Computed values

1. bare (0001)-oriented cobalt surface, ordered monolayer of the sulfonic acid C6H6O3S (R-SO3H → RSO3* + ½ H2, R = phenyl), 4.76 molecules per nm², 2 per cell: optB88-vdW on rev-vdW-DF2 geometries (remark: not checked against measurements; uncertain by about 0.2 μB) adsorbate-induced shift in the spin moment of the FM slab -0.2 μB per molecule
2. bare Ni(111), ordered monolayer of the alcohol C10H5F17O (R-OH → RO* + ½ H2, R = 1H,1H,2H,2H-perfluorodecyl), 3.21 molecules per nm², 1 per cell: optB88-vdW on rev-vdW-DF2 geometries (remark: not checked against measurements; uncertain by about 0.2 μB) adsorbate-induced shift in the spin moment of the FM slab 0.1 μB per molecule